Computed values

[r²SCAN+rVV10] clean β2(2×4) reconstruction of InAs(001), reaction Ga(C2H5)3(g) → Ga(C2H5)2* + C2H5* (dissociative adsorption) at the two atoms of one dimer (bare As and bare As), topmost dimer, cell area 2.96 nm² (remark: not checked against measurements): adsorption energy before reaction (negative if bound) = -1.02 eV, reaction energy (from the separated reactants to the product) = -1.76 eV
[LAK on r²SCAN geometries] InAlP2 (P-4m2) with Si replacing 3.12% of the P atoms, i.e. 6.8×10²⁰ Si atoms per cm³, ordered alloy, neutral dopants in a periodic supercell, undoped r2SCAN lattice parameters, without SOC (remark: not checked against measurements; the valence band edge is ill-defined): shift on doping of the lowest level into which the valence band edge splits (minority spin) = -0.205 eV, spectral weight of the lowest level into which the valence band edge splits (minority spin) = 28 %, shift on doping of the second-lowest level into which the valence band edge splits (minority spin) = 0.096 eV, spectral weight of the second-lowest level into which the valence band edge splits (minority spin) = 46 %, shift on doping of the third-lowest level into which the valence band edge splits (minority spin) = 0.595 eV, spectral weight of the third-lowest level into which the valence band edge splits (minority spin) = 21 %